Computed values

Within r²SCAN, tetragonal LiBiF4 (I4_1/a, no. 88) is found to have a bulk modulus of 79 GPa. Within r²SCAN, cubic YPtAgAu (F-43m, no. 216) is found to have a mean Bader charge (Y) of 1.83 e, a mean Bader charge (Pt) of -1.08 e, a mean Bader charge (Ag) of 0.03 e and a mean Bader charge (Au) of -0.78 e.